| crystal | space group | system | functional | remark | result |
|---|---|---|---|---|---|
| BP | - | nanosheet, two layers, parallel, B over B | LDA | - | electron affinity 4.8 eV |
| tetragonal CaCdAsH | P4/mmm | 1 + 1 superlattice | MACE-MPA-0 (machine-learned potential) | doubtful: the cell is unstable against strain in DFT | elastic constant C11 75.72 GPa; elastic constant C12 52.90 GPa; elastic constant C13 30.28 GPa; elastic constant C33 86.87 GPa; elastic constant C44 -18.53 GPa |
| monoclinic ordered WSe1.75S0.25 | Cm | - | LDA | doubtful: it includes the strain energy of another functional's geometry | formation energy -0.6 eV/atom |
| MnFeNi | I4mm | - | PET-OMat-S (machine-learned potential) | - | bulk modulus 96 GPa |
| NbS2 | - | nanosheet | PBE+D3(BJ) | - | lattice constant a 3.311 Å; mean distance to the nearest neighbour 2.472 Å; height between the outermost atoms 3.134 Å |
| ordered AlTe0.5Se0.5 | - | nanosheet, two layers, parallel, Se over Te | PBEsol+D3(BJ) | doubtful | ionization energy 5.1 eV |
| RuPtNi2Si2Ge2 | Pm | 1 + 1 superlattice | revPBE | doubtful: it relaxed to a cell whose proportions differ from the given one's by over 8% | volume 15 Å³/atom |
| rhombohedral Zr3Nb3Hg2 | R32 | 1 + 1 superlattice | r²SCAN | doubtful | density of states within about 0.4 eV of the Fermi level 0.945 states/eV per atom |
| trigonal MoWS3Se | P3m1 | 1 + 1 superlattice | PBE+D3(BJ) | - | volume 18 Å³/atom |
| tetragonal Al2MnNi | P4/mmm | - | PBE+D2 | doubtful: it includes the strain energy of another functional's geometry | formation energy -0.5 eV/atom |
| Cd2TeSe | P4/mmm | 1 + 1 superlattice | r²SCAN | - | volume 26 Å³/atom |
| cubic CsSnBr3 | Pm-3m | - | GW (G0W0@PBEsol) | - | calculated band gap 1.3 eV |
| Ba2F2BrCl | P4mm | 1 + 1 superlattice | GGA-PBEsol | - | mean electronic relative permittivity 3.218; long-wavelength refractive index (mean over directions) 1.794; birefringence (extraordinary less ordinary index) -0.020 |
| Ta2Nb4C3N3 | Pc | 2 + 2 superlattice | MACE-MPA-0 (machine-learned potential) | - | volume 11 Å³/atom |
| tetragonal MnCoNi | I4mm | - | LDA | doubtful | density of states within about 0.4 eV of the Fermi level 1.456 states/eV per atom |
| MoSe2 | - | nanosheet, two layers, turned 180°, Se over a hollow | PBE+D3(BJ) | - | lattice constant a 3.284 Å; mean distance to the nearest neighbour 2.529 Å; height between the outermost atoms 9.789 Å; spacing of the two layers' centres 6.439 Å |
| tetragonal LaScAl2O6 | P4/mmm | 2 + 2 superlattice | GGA-PBEsol | - | formation energy -3.2 eV/atom |
| monoclinic InGaSeS | P21 | 2 + 2 superlattice | GGA-PBE | - | hole mass (harmonic mean over directions) 0.442 m_e |
| WMoSe2S2 | P-6m2 | 4 + 4 superlattice | PET-OMat-S+D3(BJ) (machine-learned potential) | - | volume 19 Å³/atom |
| orthorhombic KLaSb | Imm2 | - | LAK | doubtful: it includes the strain energy of another functional's geometry | formation energy -0.6 eV/atom |
| monoclinic CuRuRhNiAl4 | Pm | 2 + 2 superlattice | LDA | - | calculated band gap 0.0 eV |
| trigonal Li2FeO2 | P-3m1 | - | r2SCAN+rVV10 | - | density of states within about 0.4 eV of the Fermi level 0.290 states/eV per atom; spin polarisation near the Fermi level -100 %; largest spin moment on one atom 3.622 μB |
| hexagonal Ag3Au3In2 | P-6m2 | - | GGA-PBEsol | - | volume 18 Å³/atom |
| Cu2In5Sn | P4mm | - | revTPSS | - | density of states within about 0.4 eV of the Fermi level 0.379 states/eV per atom |
| Ga2TeSe | - | sheet, two layers, turned 180°, Te over a hollow | LDA+SOC | doubtful | ionization energy 5.4 eV |
| trigonal ordered NiSe0.5S0.5 | P-3m1 | 2 + 2 superlattice | PET-OMat-S (machine-learned potential) | - | volume 14 Å³/atom |
| trigonal In2GaAs2Sb | P3m1 | - | GGA-PBE | doubtful: it includes the strain energy of another functional's geometry | formation energy -0.2 eV/atom |
| NiPtFe2 | P4/mmm | 3 + 3 superlattice | GGA-PBE | - | density 11.90 g/cm³; mean distance to the nearest neighbour 2.577 Å; lattice constant a 2.653 Å; lattice constant c 21.72 Å; mean distance from Ni to its 12 nearest neighbours 2.567 Å; mean distance from Pt to its 12 nearest neighbours 2.680 Å |
| orthorhombic Ir2Pd3 | Immm | - | MACE-MPA-0 (machine-learned potential) | - | formation energy 0.2 eV/atom |
| monoclinic Hf2Ti2CN | P2 | 2 + 2 superlattice | MACE-MPA-0 (machine-learned potential) | - | shear modulus (Hill average) 90.34 GPa; Young's modulus (Hill average) 230.5 GPa |
| BiSbSe3 | - | nanosheet, two layers, turned 180°, Se over Bi | HSE | - | calculated smallest direct gap 0.807 eV |
| triclinic ZrTiSi2N4O2 | P1 | 1 + 1 superlattice | GGA-PBE | - | hole mass (harmonic mean over directions) 1.959 m_e |